First-principles data

## adatom-reconstructed clean Si(111)-2×2, reaction Si2H6(g) → SiH3* + SiH3* (dissociative adsorption; SiH3 goes to the Si adatom and SiH3 to the Si rest atom) at an adatom and the nearest rest atom (bare Si and bare Si), 1.54 nm² cell
r²SCAN+rVV10 results
length of the new Si-Si bond in the product (shorter of two): 2.35 Å
length of the new Si-Si bond in the product (longer of two): 2.35 Å